DFT results

An O atom (neighbours Ga at 1.82 Å (which has 4 O), Zn at 1.92 Å (4 O), Zn at 1.99 Å (4 O); 2.47 Å from the defect) at interstitial H (charge -1; as H on metal; nearest metals Zn at 1.7 Å, In at 2.0 Å, Ga at 2.4 Å, Zn at 3.0 Å and Ga at 3.1 Å) in a-InGaZnO4 cooled at a rate of 3 × 10¹² K/s was studied in DFT (r2SCAN) (remark: not checked against measurements; a learned potential made the glass; usually not the lowest form at this charge; without the cell's charged background, about 0.2 eV higher per unit of positive charge; with the core hole its sign may differ), where its initial-state O 1s core-level binding energy shift relative to the O average in the defect-free film equals -0.49 eV and its O 1s BE shift (initial state only, same atom, defective minus pristine) equals -0.84 eV.